First-principles data

Crystal	Symmetry	Functional	Remark	Result
SrAg2SnSe4	No. 23	r²SCAN+rVV10	-	gap slope with pressure -57.9 meV/GPa; computed gap slope with log volume 2.19 eV; hydrostatic bulk modulus 37.8 GPa
Mg6AgSn	No. 187	DFT (r2SCAN)	-	plasma frequency 5.00 eV; rms Fermi velocity 7.87 ×10⁵ m/s; resistivity times mean free path 16.6 ×10⁻¹⁶ Ω m²; lowest plasma frequency 4.74 eV; highest plasma frequency 5.12 eV; resistivity times mean free path along best axis 16.1 ×10⁻¹⁶ Ω m²
SrZnOTe	P212121	r²SCAN shifted to the HSE06 gap	-	onset of direct absorption at 1 per μm 3.12 eV; computed onset above band gap 0.13 eV; onset of direct absorption at 10 per μm 3.78 eV; direct absorption at 589 nm 0.00 per μm; efficiency of an ideal solar cell 0.5 μm thick by direct absorption 3.6 %
NiRhTaO6	No. 102	r²SCAN+U	-	mean Bader charge (Ni) 1.43 e; mean Bader charge (Rh) 1.86 e; mean Bader charge (Ta) 3.03 e; mean Bader charge (O) -1.05 e
NbVNiIr	No. 47	DFT (r2SCAN)	-	absorption of a small sphere in water (400 to 700 nm) 9.6 μm²/μm³; absorption of a small sphere in water (700 to 1350 nm) 3.7 μm²/μm³
Ba2MnTaO6	No. 15	hybrid DFT (HSE06)	-	sizes of the largest moments within atomic spheres (Mn) 3.38 μB
Ho5O4(TeO3)2Cl3	No. 12	hybrid DFT (HSE06)	4f levels left out	computed band gap 4.91 eV
CuScTeO6	No. 102	DFT (r2SCAN)	-	bulk over shear modulus 2.02; longitudinal sound speed 7.38 km/s; transverse sound speed 4.03 km/s; mean sound speed 4.49 km/s; Debye temperature 600 K; minimum lattice thermal conductivity 1.7 W/(m K)
NiIr2InB	No. 123	DFT (r2SCAN)	-	unscreened plasma energy of free electrons 2.32 eV; least unscreened plasma energy over polarisations 2.06 eV; lowest plasmon 10.52 eV; sunlight absorbed by an opaque piece 47 %; daylight through a 10 nm film 24 %; width of hyperbolic range 0.00 eV
Li3BrCl2	No. 43	DFT (r2SCAN)	-	electron effective mass 0.49 electron masses
Ta2MoMn	No. 51	DFT (r2SCAN)	-	bulk modulus 244 GPa
DyFe2Si2	No. 139	DFT (r2SCAN)	-	plasma frequency 3.97 eV; rms Fermi velocity 5.95 ×10⁵ m/s; resistivity times mean free path 21.7 ×10⁻¹⁶ Ω m²; lowest plasma frequency 3.43 eV; highest plasma frequency 4.86 eV; resistivity times mean free path along best axis 16.2 ×10⁻¹⁶ Ω m²
Ba2Ag3In5	P-4m2	DFT (r2SCAN)	-	resistivity times mean free path along worst axis 50.9 ×10⁻¹⁶ Ω m²
LuNiF6	No. 12	r²SCAN+U	-	magnetisation 0.10 T
Rb7Au5H2	No. 71	DFT (r2SCAN)	-	states at the Fermi level per eV per atom of its element (Au 5d) 0.007; states at the Fermi level per eV per atom of its element (H 1s) 0.020
BaEuAg2S2F2	No. 99	DFT (r2SCAN)	-	site moments (Eu) 6.71 μB
Ca2Pd4Sn3As	No. 115	DFT (r2SCAN)	-	interband ε2 (0.5 eV) 72; interband ε2 (0.75 eV) 57; interband ε2 (1 eV) 38; interband ε2 (1.25 eV) 24; interband ε2 (1.5 eV) 15; interband ε2 (2 eV) 8.7
BaMg8Al4	No. 139	DFT (r2SCAN)	-	formation energy -0.09 eV per atom
Zn2VO4	C2/m	hybrid DFT (HSE06)	-	computed band gap 2.84 eV
ScMgPd	No. 63	DFT (r2SCAN)	-	volume 19.0 Å³ per atom
LiLuCu2F8	I422	hybrid DFT (HSE06)	-	computed least direct gap 5.58 eV
Sr2Sb2Se5	Ima2	r²SCAN+rVV10	-	formation energy -1.11 eV per atom
Y3MgAu3In2	No. 38	DFT (r2SCAN)	-	mean Bader charge (Y) 1.72 e; mean Bader charge (Mg) 1.48 e; mean Bader charge (Au) -2.09 e; mean Bader charge (In) -0.18 e
La4Pd12Ge	Im-3m	DFT (r2SCAN)	-	volume 18.8 Å³ per atom
Ba2Ag3BiSb4	P-4m2	r²SCAN+rVV10	-	volume 29.4 Å³ per atom
zinc gallium telluride	No. 121	r²SCAN+rVV10 shifted to the HSE06 gap	-	refractive index at 589 nm (across c) 3.47; refractive index at 589 nm (along c) 3.51
Mn3Ge	No. 59	DFT (r2SCAN)	-	volume 13.6 Å³ per atom
HfZrRh2Cu2In2	No. 115	DFT (r2SCAN)	-	permittivity at 633 nm (ε1) 5.2; permittivity at 633 nm (ε2) 9.7
CrSbPoO6	No. 163	hybrid DFT (HSE06)	-	computed least direct gap 3.47 eV; computed band gap with spin-orbit coupling 2.96 eV
mullite-type LaMn2O5	-	hybrid DFT (HSE06)	-	computed band gap 3.17 eV
Ta2Ge	No. 140	DFT (r2SCAN)	-	resistivity times mean free path along worst axis 18.7 ×10⁻¹⁶ Ω m²
CrPSe3	No. 2	r²SCAN+rVV10	-	energy above hull 24 meV/atom; cohesive energy 3.53 eV/atom; density 4.79 g/cm³